Calculated properties

According to r²SCAN, In on Si's site next to interstitial O in diamond cubic Si (space group Fd-3m) (charge +1) (remark: such values missed their lab check; one k-point can split like atoms by about 0.3 eV; the frozen core may make Si's shifts 10 to 20% too large) has a Si 2p binding energy shift relative to defect-free bulk in the initial-state approximation (single atom 1.9 Å from the defect centre) of 1.36 eV, a Si 2p binding energy shift relative to defect-free bulk in the initial-state approximation (single atom 2.8 Å from the defect centre) of 0.91 eV, an initial-state contribution to the Si 2p XPS binding-energy shift from the pristine crystal, averaged over 2 atoms 2.9 Å from the defect centre of -0.08 eV, a Si 2p binding energy shift relative to defect-free bulk in the initial-state approximation (single atom 3.4 Å from the defect centre) of 0.50 eV, an initial-state contribution to the Si 2p XPS binding-energy shift from the pristine crystal, averaged over 2 atoms 3.5 Å from the defect centre of 0.34 eV and a Si 2p binding energy shift relative to defect-free bulk in the initial-state approximation (single atom 3.6 Å from the defect centre) of 0.18 eV.
At the r²SCAN level, the carbon-phosphorus pair (Cᵢ–P_C) in 4H-SiC (4H polytype, charge +1, on the C site with 4 Si at 1.89 Å) (remark: such values missed their lab check; the frozen core may make Si's shifts 10 to 20% too large) shows a Si 2p binding energy shift relative to defect-free bulk in the initial-state approximation (single atom 1.9 Å from the defect centre) of 0.61 eV, an initial-state Si 2p BE shift vs. pristine bulk (one atom at 2.2 Å from the defect center, lower-valued of 2 distinct environments there) of 0.25 eV, a Si 2p BE shift vs. defect-free bulk in the initial-state approximation (single atom 2.2 Å from the defect centre, higher-valued of 2 environments at this distance) of 0.37 eV, a Si 2p binding energy shift relative to defect-free bulk in the initial-state approximation (single atom 2.5 Å from the defect centre) of 0.25 eV, a Si 2p binding energy shift relative to defect-free bulk in the initial-state approximation (single atom 3.1 Å from the defect centre) of 0.78 eV and a Si 2p binding energy shift relative to defect-free bulk in the initial-state approximation (single atom 3.2 Å from the defect centre) of 0.43 eV.
At the r²SCAN level, the hafnium-fluorine pair (Hf_Si–F_O) in alpha-quartz SiO₂ (charge -1) (remark: such values missed their lab check) shows a Si 2p binding energy shift relative to defect-free bulk in the initial-state approximation (single atom 3.9 Å from the defect centre) of -0.68 eV and a Si 2p binding energy shift relative to defect-free bulk in the initial-state approximation (single atom 4.1 Å from the defect centre) of -1.15 eV.